a-Si:H with 10 at.% H (H12Si108 model), one Kr atom, at one cell's bottleneck, in a ring of 8 Si atoms, centred 1.65 Å from the nearest atom of the undisturbed glass, closest contact Kr to H 2.54 Å | r2SCAN on r2SCAN+rVV10 geometries (remark: not checked against measurements; a learned potential made the glass; bonds of the glass change; a lower path may be missing) | permeation barrier (highest point on the lowest-barrier path through the glass, relative to the free gas): 6.24 eV | overall diffusion barrier along the optimal minimum-energy path (MEP) through the glass, referenced to the lowest-energy site: 5.77 eV